First-principles data

Formula	Space group	Functional	Result
orthorhombic RbSrZnF$_{6}$	Imma, no. 74	r²SCAN shifted to the HSE06 gap	refractive index at long wavelengths 1.70; electronic permittivity 2.88; refractive index at 589 nm 1.99; birefringence at long wavelengths 0.409; birefringence at 589 nm 0.764; onset of direct absorption at 1 per μm 1.98 eV
orthorhombic Ra$_{2}$CrF$_{6}$	Cmce, no. 64	r²SCAN+U shifted to the HSE06 gap	refractive index at long wavelengths 1.61; electronic permittivity 2.59; refractive index at 589 nm 1.63; birefringence at long wavelengths 0.025; birefringence at 589 nm 0.038; Abbe number 41
tetragonal Na$_{2}$MoF$_{6}$	P4$_{2}$/mnm, no. 136	r²SCAN+U shifted to the HSE06 gap	refractive index at long wavelengths 1.49; electronic permittivity 2.23; refractive index at 589 nm 1.51; birefringence at long wavelengths 0.018; birefringence at 589 nm 0.020; onset of direct absorption at 1 per μm 5.46 eV
MgTe	Pmmn	r²SCAN+rVV10 shifted to the HSE06 gap	refractive index at long wavelengths 2.24; electronic permittivity 5.03; refractive index at 589 nm 2.38; birefringence at long wavelengths 0.060; birefringence at 589 nm 0.073; Abbe number 12
rhombohedral C$_{12}$H$_{25}$Cl$_{3}$CuN$_{4}$	R3, no. 146	r²SCAN+rVV10 shifted to the HSE06 gap	refractive index at long wavelengths 1.68; electronic permittivity 2.83; refractive index at 589 nm 1.71; birefringence at long wavelengths 0.054; birefringence at 589 nm 0.077; Abbe number 26
C13H8Br2INO	P-1	r²SCAN+rVV10 shifted to the HSE06 gap	refractive index at long wavelengths 2.03; electronic permittivity 4.11; refractive index at 589 nm 2.22; birefringence at long wavelengths 0.746; birefringence at 589 nm 1.066; onset of direct absorption at 1 per μm 2.81 eV
URb4S5	I4/m	r²SCAN shifted to the HSE06 gap + spin-orbit coupling	refractive index at long wavelengths 2.00; electronic permittivity 3.99; refractive index at 589 nm 2.49; birefringence at long wavelengths 0.083; birefringence at 589 nm 0.993; onset of direct absorption at 1 per μm 2.03 eV
orthorhombic Na$_{2}$InSn$_{2}$Cl$_{7}$	Imm2, no. 44	r²SCAN+rVV10 shifted to the HSE06 gap	refractive index at long wavelengths 2.01; electronic permittivity 4.03; refractive index at 589 nm 2.15; birefringence at long wavelengths 0.156; birefringence at 589 nm 0.282; onset of direct absorption at 1 per μm 2.68 eV
monoclinic BaYBr$_{5}$	C2/c, no. 15	r²SCAN+rVV10 shifted to the HSE06 gap	refractive index at long wavelengths 1.86; electronic permittivity 3.47; refractive index at 589 nm 1.91; birefringence at long wavelengths 0.052; birefringence at 589 nm 0.058; Abbe number 27
ZnVP2O7	P21/c	r²SCAN+U shifted to the HSE06 gap	refractive index at long wavelengths 1.71; electronic permittivity 2.92; refractive index at 589 nm 1.73; birefringence at long wavelengths 0.034; birefringence at 589 nm 0.036; Abbe number 61
orthorhombic MnTiO$_{4}$	Cccm, no. 66	r²SCAN+U shifted to the HSE06 gap	refractive index at long wavelengths 2.37; electronic permittivity 5.63; refractive index at 589 nm 2.49; birefringence at long wavelengths 0.167; birefringence at 589 nm 0.186; Abbe number 15
tetragonal FeGa$_{2}$S$_{4}$	I-42m, no. 121	r²SCAN shifted to the HSE06 gap	refractive index at long wavelengths 2.27; electronic permittivity 5.15; refractive index at 589 nm 2.36; birefringence at long wavelengths 0.056; birefringence at 589 nm 0.067; Abbe number 18
monoclinic Sr$_{2}$NdPaS$_{6}$	P2$_{1}$/c, no. 14	r²SCAN+rVV10 shifted to the HSE06 gap	refractive index at long wavelengths 2.36; electronic permittivity 5.56; refractive index at 589 nm 2.50; birefringence at long wavelengths 0.029; birefringence at 589 nm 0.035; Abbe number 11
monoclinic Ba$_{2}$BiGa$_{11}$O$_{20}$	Cm, no. 8	r²SCAN shifted to the HSE06 gap	refractive index at long wavelengths 1.85; electronic permittivity 3.41; refractive index at 589 nm 1.88; birefringence at long wavelengths 0.016; birefringence at 589 nm 0.016; Abbe number 38
monoclinic CsRbAg$_{2}$HfSe$_{4}$	P2, no. 3	r²SCAN+rVV10 shifted to the HSE06 gap	refractive index at long wavelengths 2.26; electronic permittivity 5.12; refractive index at 589 nm 2.40; birefringence at long wavelengths 0.036; birefringence at 589 nm 0.039; Abbe number 12
cubic Cs$_{4}$BiPa$_{3}$O$_{12}$	Im-3m, no. 229	r²SCAN shifted to the HSE06 gap	refractive index at long wavelengths 2.17; electronic permittivity 4.70; refractive index at 589 nm 2.29; onset of direct absorption at 1 per μm 2.64 eV; computed onset above band gap 0.37 eV; onset of direct absorption at 10 per μm 2.93 eV
trigonal PtAgTlH$_{6}$	P312, no. 149	r²SCAN shifted to the HSE06 gap	refractive index at long wavelengths 2.45; electronic permittivity 5.99; refractive index at 589 nm 2.64; birefringence at long wavelengths 0.090; birefringence at 589 nm 0.132; onset of direct absorption at 1 per μm 3.09 eV
orthorhombic TeOF$_{2}$	Pca2$_{1}$, no. 29	r²SCAN+rVV10 shifted to the HSE06 gap	refractive index at long wavelengths 1.83; electronic permittivity 3.34; refractive index at 589 nm 1.87; birefringence at long wavelengths 0.111; birefringence at 589 nm 0.126; Abbe number 27
orthorhombic C$_{4}$H$_{2}$ClN$_{3}$O$_{2}$	Pna2$_{1}$, no. 33	r²SCAN+rVV10 shifted to the HSE06 gap	refractive index at long wavelengths 1.82; electronic permittivity 3.32; refractive index at 589 nm 1.88; birefringence at long wavelengths 0.347; birefringence at 589 nm 0.399; Abbe number 20
LaYSe3	Pmmn	r²SCAN+rVV10 shifted to the HSE06 gap	refractive index at long wavelengths 2.77; electronic permittivity 7.69; refractive index at 589 nm 3.07; birefringence at long wavelengths 0.058; birefringence at 589 nm 0.033; onset of direct absorption at 1 per μm 1.49 eV
RbCeTeSe	R3m	r²SCAN+rVV10 shifted to the HSE06 gap	refractive index at long wavelengths 2.21; electronic permittivity 4.87; refractive index at 589 nm 2.33; birefringence at long wavelengths 0.113; birefringence at 589 nm 0.151; onset of direct absorption at 1 per μm 2.53 eV
CoAm2(SO4)2(TeO3)2	P-1	r²SCAN+U shifted to the HSE06 gap	refractive index at long wavelengths 1.79; electronic permittivity 3.21; refractive index at 589 nm 1.82; birefringence at long wavelengths 0.077; birefringence at 589 nm 0.086; Abbe number 38
monoclinic C$_{13}$H$_{10}$Br$_{2}$N$_{2}$O	C2/c, no. 15	r²SCAN+rVV10 shifted to the HSE06 gap	refractive index at long wavelengths 1.84; electronic permittivity 3.39; refractive index at 589 nm 1.90; birefringence at long wavelengths 0.369; birefringence at 589 nm 0.423; Abbe number 21
monoclinic AgCuGaF$_{6}$	C2/c, no. 15	r²SCAN shifted to the HSE06 gap	refractive index at long wavelengths 1.54; electronic permittivity 2.37; refractive index at 589 nm 1.57; birefringence at long wavelengths 0.076; birefringence at 589 nm 0.103; Abbe number 19